Computed values

LDA gives antifluorite Li2Se [Fm-3m] a calculated largest gap near EF of 3.095 eV and a calculated E_gap (HOMO-LUMO) of 3.095 eV.
PBEsol predicts that Mg6S2Se3Te [Pm] has a heat of formation of -1.19 eV/atom.
r2SCAN predicts that the (001) surface of LaTiGe2 [Cmcm] (8.3 Å film) has a WF of 3.37 eV.
PBEsol gives CdZn2O3 [P63mc] a unit-cell parameter a of 3.324 Å and a lattice parameter c of 16.55 Å.
PET-OMat-S (machine-learned potential) predicts that a substitutional Sb impurity at the S site (next to 3 Hf) in a sheet of Hf2ZrS6 (1/18 substitution) has a substitutional energy of 3.07 eV.
MACE-MPA-0 (machine-learned potential) predicts that a substitutional Pb impurity at the As site (site 2 of 2) in TiAs [P6_3/mmc] (1/16 substitution) has a substitutional energy of 2.12 eV.
r2SCAN+D3(BJ) gives a sheet of In3Ga3Se5Te [Cm] (1 layer) (remark: doubtful) an electron affinity χ of 3.83 eV.
PBEsol predicts that the (100) surface of HfZr2N3 [C2/m] (6.9 Å film) has a calculated band-gap energy of 0.00 eV.
MACE-MPA-0 (machine-learned potential) predicts that TiTa2Si6 [C222] has an incompressibility of 222 GPa.
PBEsol gives a substitutional Mg impurity at the Li site in NaLiNb2O6 [R3] (1/4 substitution) (remark: doubtful) a substitutional energy of -0.24 eV.
HSE06 predicts that a substitutional vanadium impurity at the Cr site in a sheet of GeCrTe3 (x_V = 16.7%) (remark: doubtful) has a calculated largest gap near EF of 1.070 eV.
PBE gives a neutral La vacancy in ZnLa2TiO6 [R-3] (supercell size: 30 atoms) an average outward relaxation of the first-neighbor shell around the defect of 0.257 Å and a maximum change in position of a host atom of 0.258 Å.
PET-OMat-S (machine-learned potential) gives TaSiC2 [P6_3mc] an incompressibility of 192 GPa.
rev-vdW-DF2 predicts that HfSSe [P2/m] has a volume of 23.5 Å³/atom.
PET-OMat-S+D3(BJ) (machine-learned potential) gives SnPtS4 [P2/m] a volume of 19.8 Å³/atom.
r2SCAN predicts that a (010) slab of Ti3CN2 [Cmmm] (12.7 Å thick layer) has a γ_surf of 1.64 J/m2.